Simulation summary

DFT (PBE) gives the (100) surface of TiSe (Pnma) (9.6 Å film) a density of states within about 0.2 eV of the Fermi level of 0.778 states/eV per atom.
r2SCAN meta-GGA gives the point defect V(Ge)^{0} in orthorhombic WMoGe2Si2 (Cmmm) (supercell size: 36 atoms) a density of states within about 0.4 eV of the Fermi level of 0.294 states/eV per atom.
r2SCAN meta-GGA gives hexagonal RuNiSi(10-10) (P-62m) (film 5.8 angstroms in thickness) a mean distance to the nearest neighbour of 2.382 Å, a distance between the film's outermost nuclei of 4.203 Å and a shortest distance between two atoms of 2.316 Å.
PBEsol+D3(BJ) predicts that tetragonal InGaN2 (P-4m2) has a shear modulus (Hill average) of 70.95 GPa, a Young's modulus (Hill average) of 187.1 GPa, an energy of mixing from InN and GaN in the F-43m structure of 34.38 meV/atom, a Poisson's ratio (Hill average) of 0.318, a longitudinal speed of sound in a polycrystal of 6.339 km/s and a transverse speed of sound in a polycrystal of 3.272 km/s.
revPBE predicts that trigonal CdZnS2(11-20) (P3m1) (film 5.9 angstroms in thickness) has an ionization potential of 6.07 eV.
DFT (PBE) gives the point defect Ni(Co)^{0} in tetragonal CoNi2S4 (I41/amd) (supercell size: 28 atoms) a density of states within about 0.4 eV of the Fermi level of 0.569 states/eV per atom.
HSE06 hybrid DFT gives antifluorite potassium oxide(110) (film 9.0 angstroms in thickness) a computed smallest direct gap of 1.994 eV.
DFT (PBE) predicts that FeB-type YNi(010) (Pnma) (film 8.1 angstroms in thickness) has a work function of 3.35 eV.